First-principles data

| compound | symmetry | case | observed | functional | remark | result |
|---|---|---|---|---|---|---|
| bcc W | - | (111) facet, 6.4 Å thin film | W (Im-3m): mean surface energy = 2.9 J/m² (crystal-vapor) | DFT (r2SCAN) | - | surface energy 3.98 J/m^2 |
| FeSb2 | - | (001) slab, approximately 8 Å thick | - | DFT (PBE) | - | D(E) averaged from about 0.2 eV below to about 0.2 eV above E_F 0.917 states/eV per atom; degree of spin polarisation around E_F -36.36 %; maximum atom-resolved spin moment 2.292 μB |
| Nb2O5 | Pmmn | (010) facet, 12.8 Å thin film | bulk Nb2O5 (U3O8 type): band gap = 3.3 eV | DFT (r2SCAN) | - | computed band gap 1.72 eV |
| Cd3S2Se | I-4m2 | - | - | Stillinger-Weber (force field) | - | cell volume per atom 25.8 Å³ per atom |
| ferroelectric orthorhombic ZrO2 | - | (100) facet, 7.8 Å thin film | ZrO2 (phase not stated): electron affinity = 2.4 eV | HSE06@PBE | - | EA 3.04 eV |
| Al2NP | P3m1 | (11-20) facet, 3.5 Å thin film | - | DFT (PBEsol) | - | average nearest-neighbor distance 1.911 Å; distance between the top and bottom atomic planes of the slab 2.772 Å; minimum distance between any two atoms 1.779 Å |
| CuAl3 | P4/mmm | V(Al)⁰ center (next to 8 Al and 4 Cu), 32 atoms per supercell | - | DFT (PBE) | - | average outward movement of the atoms coordinating the defect site -0.042 Å; largest host-atom relaxation distance 0.107 Å |
| SrHfNi2Bi2 | R3m | Al(Ni) center (4-fold site), with 25% aluminum | - | DFT (PBEsol) | - | unit-cell parameter a 4.373 Å; c 26.48 Å; average of the 4 shortest interatomic distances from the doping site 2.890 Å; lattice volume change on a per-atom basis 7.813 % |
| Zn2SnGeO6 | R3 | Ge(Zn)⁰ center (site 1 of 2), 40-atom host supercell, chemical potentials taken from the elemental phases | - | DFT-LDA | doubtful: it includes the strain energy of another functional's geometry | defect formation enthalpy ΔH_f 1.66 eV |
| Hf4Se3S5 | Cm | atomically thin sheet, 2-layer slab | - | PBE+D3(BJ) | - | computed band gap 0.64 eV |
| AlBP2 | P-4m2 | - | - | PBE+D3(BJ) | doubtful: it includes the strain energy of another functional's geometry | energy relative to the composition-weighted average of BP and AlP in their F-43m forms 265.6 meV/atom |
| TiBrCl | P4/nmm | - | - | WC | - | maximum atom-resolved spin moment 2.170 μB |